First-principles data

Ga4NAs3 (Amm2) / r2SCAN+SOC / D(E) averaged from about 0.4 eV below to about 0.4 eV above E_F 0.109 states/eV per atom
GeSbTe3, 2D sheet / r2SCAN+SOC / D(E) averaged from about 0.4 eV below to about 0.4 eV above E_F 0.508 states/eV per atom
LuCo3B2 (P6/mmm) / HSE06 / D(E) averaged from about 0.4 eV below to about 0.4 eV above E_F 0.250 states/eV per atom
Ga2SnY5 (Fmmm), Cd-on-Sn substitution, 1 in 4 / PBEsol (remark: doubtful: it relaxed to a cell whose proportions differ from the given one's by over 8%) / D(E) averaged from about 0.4 eV below to about 0.4 eV above E_F 1.107 states/eV per atom